| Compound | Symmetry | Theory | Result |
|---|---|---|---|
| La8YIn2 intermetallic | Immm, No. 71 | DFT-r2SCAN | net magnetization 0.0 Bohr magnetons per atom |
| Ba2Zn3In5 | P-4m2 | DFT-r2SCAN | perceptual lightness L* 81; a* (CIELAB colour) 2; CIE 1976 b* coordinate -1; colour coordinate C* (CIELAB) 2 |